Simulation summary

A recoiling O atom in HfO2 (monoclinic baddeleyite structure, axes a < b < c, β = 99°, bonded to 4 Hf, 192-atom cell at 0 K, kicked about 3° off the line of one of its bonds, towards that neighbour, 3° from pointing at a bonded neighbour, 53° from the c axis, on a line that passes 0.1 Å from the Hf atom 2.1 Å ahead, one trajectory after a recoil of 35.7 eV) was studied in r2SCAN molecular dynamics (remark: the pseudopotentials are a few % off in the closest collision), where its distance of the struck atom from its site (at 27.86 fs) equals 2.10 Å, its distance of the struck atom from its site (at 41.82 fs) equals 3.41 Å, its distance of the struck atom from its site (at 62.64 fs) equals 4.46 Å, its distance of the struck atom from its site (at 93.02 fs) equals 4.27 Å, its distance of the struck atom from its site (at 140.23 fs) equals 4.23 Å and its distance of the struck atom from its site (at 207.71 fs) equals 4.37 Å.